Task: estimate the r²SCAN+rVV10//rev-vdW-DF2 result for the reaction SiH2Cl2* → SiHCl2* + H* on Si-terminated TaSi2(10-12) precovered with 3.9 N(CH3)2 per nm² (1.53 nm² cell) (remark: the same calculation in rev-vdW-DF2 missed its lab check on clean surfaces' barriers; the layer rearranges into a higher form than its reference, and a lower one may exist; getting through the layer probably has a higher barrier; it binds differently on the clean surface).
Answer: transition-state destabilisation relative to the clean surface, both energies referenced to the gas (positive = less stable) 0.70 eV

Task: estimate the r²SCAN on HSE06 geometries result for the point defect Rh_Al in α-alumina [R-3c, No. 167] (charge -1, spin 1/2, about C1 symmetry, nucleus: O with 3 Al at 1.82 to 1.98 Å and 1 Rh at 2.07 Å, 2.07 Å from the atom with the most spin).
Answer: C_Q(¹⁷O) 2.51 MHz and net spin within the atom's Voronoi cell 0.009 electrons

Task: estimate the DFT (r2SCAN) result for a Ga atom (with a share of the trapped electrons; neighbours O at 1.87, 1.88 and 1.92 Å; nearest metal Zn at 2.39 Å; 3.56 Å from the defect) at an O vacancy holding one H (charge -1; as H on metal; the missing O was bonded to 1 In and 3 Zn; nearest metals Zn at 2.0 Å, Zn at 2.2 Å, In at 2.2 Å, Zn at 2.4 Å and Zn at 3.2 Å) in amorphous InGaZnO_x (In/Ga/Zn molar ratio 2/1/3) (remark: not checked against measurements; a learned potential made the glass; it may ionize in a larger cell; metals trap two of the electrons, and in HSE06 such forms are almost never as stable as charge +1; without the cell's charged background, about 0.2 eV higher per unit of positive charge; with the core hole its sign may differ).
Answer: initial-state gallium 1s core-electron binding energy minus its mean value in the film without defects -0.09 eV and initial-state Ga 1s core-level binding energy shift relative to the same atom in the defect-free structure 0.05 eV

Task: estimate the DFT (PBEsol) result for (Li, Ti) co-doped layered hexagonal AlN with 2.08% Li and 4.17% Ti on the cation sites, layers held flat (stress-free, one quasi-random Al45Ti2LiN48 cell) (remark: not checked against measurements).
Answer: energy above the wurtzite phase 136.2 meV per formula unit

Q: What does HSE06-D3//r²SCAN+rVV10 give for MoO2Cl2 on SH/H-terminated Ge(100)-(2×1), one of each per dimer, with the SH groups all on one side of the dimer row (coverage 0.78 per nm², intact) (remark: not checked against measurements)?
A: The binding energy to the surface (negative if bound) is -0.84 eV.

Q: What does ωB97M-V/SMD//B3LYP-D4 give for the aqueous cleavage of the Si-Si bond of SiH(OSiH3)(SiH3)-SiH3 (a cluster model of silicon's native oxide) by water (helped by H3PO4) (3 further explicit waters, etchant at 1 mol/L, associative path) (remark: this method missed its lab check)?
A: The gas-phase ΔE_el part of the activation Gibbs energy at 25 °C is 80.9 kJ mol⁻¹, the continuum solvation component of the Gibbs free energy barrier at 25 °C is -22.0 kJ mol⁻¹, the ΔZPVE term in ΔG‡ (25 °C) is 4.0 kJ mol⁻¹, the thermal enthalpy component of the free energy barrier at 25 °C is -3.1 kJ mol⁻¹ and the entropic component of the activation free energy (−TΔS, 25 °C) is 62.9 kJ mol⁻¹.

Task: estimate the PBE0-D3(BJ)//ωB97X-D3(BJ) result for the gas-phase dissociative electron attachment e⁻ + Co(NH2)(iPr-amd) → Co(iPr-amd) + NH2⁻ (iPr-amd: N,N'-diisopropylacetamidinato) (remark: not checked against measurements).
Answer: thermochemical threshold at 0 K 3.11 eV

Q: What does harmonic transition-state theory on RPBE//rev-vdW-DF2 give for the reaction SiCH2CHCH2* → CH2CHCH2* + Si* on Ni/Si-terminated NiSi(010) (axes b < a < c) (remark: the barrier may be too low, as DFT didn't follow the whole path)?
A: The base-10 logarithm of the forward reaction rate constant in s⁻¹ at 200 °C is 9.4, the base-10 logarithm of the forward reaction rate constant in s⁻¹ at 300 °C is 10.2, the base-10 logarithm of the forward reaction rate constant in s⁻¹ at 400 °C is 10.8 and the log10 of the reverse rate coefficient in s⁻¹ per surface site at 300 °C, for unit coverages of the reacting species is 9.3.

Task: estimate the binary-encounter-Bethe (BEB) theory on G0W0 levels//ωB97X-D3(BJ) result for gaseous TeO(OH) (name: hydroxooxotellurium) (remark: this method missed its lab check).
Answer: maximum total electron-impact ionization cross section 8.25 Å²

Q: What does r²SCAN-D4/SMD//B3LYP-D4 give for the breaking of the Si-O bond by H2O attack on Si(CH3)(OH)2-OSiH3 (a molecular model of low-k organosilicate) in aqueous media (6 further explicit waters, in pure water, associative path) (remark: this method missed its lab check; in ωB97M-V/SMD it lies below a neighboring minimum, so is no barrier from that side)?
A: The ΔG(separated reactants → TS1) for Si-O formation with 2 H transfers at 25 °C is 74.9 kJ mol⁻¹.

Q: What does r²SCAN+rVV10 on rev-vdW-DF2 geometries give for an ordered monolayer of the carboxylic acid C12H22O2 (R-COOH → RCOO* + ½ H2, R = undec-10-enyl) on pristine Rh(111) (5.36 molecules per nm², 1 per cell) (remark: not checked against measurements)?
A: The energy change per molecule on reaction of the gas with the uncoated surface (negative if energy is released) is -1.79 eV and the φ (uncoated substrate) is 5.25 eV.

Q: What does HSE06 ΔSCF on r²SCAN geometries give for a Li_i-In_Ga pair in beta-gallium oxide [C2/m, No. 12] (charge +1, on the Ga site with 6 O at 1.94 to 2.07 Å, atom: Li with 4 O at 1.74 to 2.28 Å and 3 Ga at 2.33 to 2.56 Å, part of the defect) (remark: such values missed their lab check, which had only other elements)?
A: The ΔE_B(Li 1s) relative to Li_Ga (q = -2) is 2.04 eV.

Task: estimate the rev-vdW-DF2 result for the band of the Mo-O stretch of O bonded to Mo (one mode per cell) at the reacting site after the step MoO2Cl2 → MoO2Cl* + Cl* on bare SnO2(110) in the rutile structure (1.3 nm² cell) (remark: the product may have lower forms).
Answer: bond length averaged over the stretching bonds 1.677 Å

Q: What does PBE0-D3(BJ)//ωB97X-D3(BJ) give for an intermediate of the gas-phase oxidative addition Rh(MeCp) + PH3 → RhH(MeCp)(PH2) (triplet, with both the old and the new bonds) (remark: not checked against measurements)?
A: The enthalpy minus the summed enthalpies of the isolated reactants, all at 298 K is -131.2 kJ mol⁻¹.

Task: estimate the PBE0-D3(BJ) on r²SCAN+rVV10 geometries result for the reaction Si-Si + HCl → Si-Cl + H-Si of one molecule with one Si-Si bond in silicon-rich hydrogenated amorphous silicon nitride (SiN:H) with 13% H (modelled as Si52N56H16) (at one 2.28 Å bond picked as typical, with the attacked Si bonded to 2 N and 2 Si, and the leaving Si to 2 N and 2 Si at angles of 86°, 102° and 119° to the bond) (remark: the glass is a bond-switching model).
Answer: calculated Γ-point band gap of the cell before the molecule is introduced 3.99 eV and calculated Γ–Γ gap of the periodic cell at the reactant-complex geometry 3.97 eV

Task: estimate the hybrid DFT (HSE06) result for Cl on O's site in amorphous In-Ga-Zn oxide (In:Ga:Zn = 3:2:1) (at an O site originally bonded to Ga at 1.84 Å, In at 2.08 Å, In at 2.11 Å) (remark: a learned potential made the glass; not checked against measurements; one site in one model; a lower form exists; it settled at another place or with other bonds; includes a lasting rearrangement of the glass).
Answer: Fermi level, counted upwards from the conduction band minimum, at which the ion takes two electrons and parts into a neutral O vacancy and a distant ion (charge +1) 0.89 eV

Q: What does harmonic transition-state theory on r²SCAN+rVV10//rev-vdW-DF2 give for the reaction ZrCp2Cl2* + H* → ZrCp2Cl* + HCl* on Al-terminated D023-ZrAl3(110) (remark: the same calculation in rev-vdW-DF2 missed its lab check on barriers; the path's real top is probably higher; only an estimate, as no saddle converged)?
A: The log10 of the site-normalized forward rate constant in s⁻¹ at unit coverages, 200 °C is -5.7, the log10 of the site-normalized forward rate constant in s⁻¹ at unit coverages, 300 °C is -2.4, the log10 of the site-normalized forward rate constant in s⁻¹ at unit coverages, 400 °C is 0.0 and the log10 of the reverse rate coefficient in s⁻¹ per surface site at 300 °C, for unit coverages of the reacting species is 9.3.

Task: estimate the HSE06 (relaxed in HSE06) result for a single F-for-O substitution in an amorphous InGaZnO4 model obtained by cooling at 3 K ps⁻¹ (at an O site originally bonded to Ga at 1.88 Å, Zn at 2.02 Å, Zn at 2.10 Å, In at 2.29 Å) (remark: a learned potential made the glass; not checked against measurements; one site in one model).
Answer: Fermi level, counted upwards from the conduction band minimum, at which the ion takes two electrons and parts into a neutral O vacancy and a distant ion (charge +1) 0.84 eV

Task: estimate the harmonic transition-state theory on rev-vdW-DF2 result for Ir(CH2CHCH2)(CO)3* dissociation to Ir(CH2CHCH)(CO)3* + H* on H/Ir(211) with an initial coverage of 5.5 H atoms/nm² (1.82 nm² cell) (remark: this method missed its lab check on clean surfaces' barriers; an adsorbed state may be short-lived; it may split as it lands; may be too fast, as any rise to the separated fragments isn't counted).
Answer: base-10 logarithm of the forward reaction rate constant in s⁻¹ at 200 °C 6.4, base-10 logarithm of the forward reaction rate constant in s⁻¹ at 300 °C 7.5 and base-10 logarithm of the forward reaction rate constant in s⁻¹ at 400 °C 8.4

Q: What does PBEsol on r²SCAN geometries give for Nb substituting for Ta in amorphous TaB2 (mean over sites) (remark: not checked against measurements; a learned potential made the glass; sites were chosen for an easy hop of the host's atom)?
A: The vacancy binding energy, E_b, with a neighbouring Ta vacancy (positive if attractive) is 0.01 eV, the jump barrier into an adjacent tantalum vacancy is 1.88 eV and the difference in vacancy-mediated diffusion activation energy from Ta self-diffusion, taken as barrier difference less vacancy binding energy is -0.10 eV.

Q: What does PBEsol on HSE06 geometries give for the point defect Ir_In in bixbyite indium oxide [Ia-3, No. 206] (charge +2, spin 1, on the In site with 6 O at a mean 2.18 Å, about Ci symmetry, nucleus: In with 6 O at 2.10 to 2.41 Å, 3.39 Å from the atom with the most spin, mean of 2 alike) (remark: the isotropic part lacks core polarization)?
A: The isotropic part of the ¹¹⁵In hyperfine interaction is 72.5 MHz and the axial component of the ¹¹⁵In hyperfine tensor, (A∥ − a_iso)/2 is 4.49 MHz.

Q: What does ωB97M-V/SMD//B3LYP-D4 give for the initial intermediate in aqueous-phase In–As bond breaking by H3PO4 in the InCl2(H2O)–AsH2 cluster model of InAs (3 further explicit waters, etchant at 1 mol/L, a path on which the metal first binds the new group; at this point: with the bond whole and a new group other than water on the metal)?
A: The partial charge on the leaving arsenic from intrinsic atomic orbital analysis is -0.10 e.

Task: estimate the DFT (r2SCAN) result for an H atom (of a hydroxyl; nearest O at 0.973 and 1.85 Å; its O has Ga at 1.90 Å (which has 5 O), Zn at 2.02 Å (4 O)) at interstitial H (charge +1; as a hydroxyl; nearest metals Ga at 2.4 Å, Ga at 2.4 Å, Zn at 2.5 Å, Zn at 2.6 Å and Zn at 2.9 Å) in amorphous gallium zinc oxide with an atomic Ga:Zn ratio of 1:1 (remark: such values missed their lab check, which had only other elements; a learned potential made the glass).
Answer: quadrupolar coupling C_Q(²H) 0.265 MHz and asymmetry parameter η of the electric field gradient tensor 0.08

Task: estimate the DFT (r2SCAN) result for As on Te's site next to P on Te's site in zinc-blende CdTe [F-43m] (charge +2) (remark: such values missed their lab check, which had only other elements).
Answer: initial-state Cd 3d core-level binding energy shift relative to the pristine crystal for an atom 2.4 Å from the defect center 0.69 eV, cadmium 3d initial-state core-level shift (CLS) in binding energy with respect to the pristine crystal, for the one atom with the lower value among 2 inequivalent types 3.2 Å from the center of the defect 0.29 eV, Cd 3d BE shift vs. defect-free bulk in the initial-state approximation (single atom 3.2 Å from the defect centre, higher-valued of 2 environments at this distance) 0.41 eV, initial-state Te 3d core-level binding energy shift relative to the pristine crystal for an atom 3.5 Å from the defect center 0.77 eV, initial-state Cd 3d core-level binding energy shift relative to the pristine crystal for an atom 3.5 Å from the defect center 0.44 eV and initial-state Cd 3d core-level binding energy shift relative to the pristine crystal for an atom 3.6 Å from the defect center 0.67 eV